First-principles data

r2SCAN gives Ti2GeC in R-3m a phonon-limited resistivity at 300 K of 38.9 μΩ cm. When Ti2GeC (211 MAX phase, P63/mmc) is measured, the resistivity is 30 μΩ cm (300 K).